First-principles data

Cu (single atom) / free-standing pristine 1L 1H-TaS₂ was studied in RPBE on rev-vdW-DF2 geometries (remark: the same calculation in r2SCAN+rVV10 missed its lab check), where its binding energy (at its deepest site, against the free atom, positive if bound) equals 2.45 eV and its energy relative to the free atom (at the transition state for passing through) equals 0.82 eV.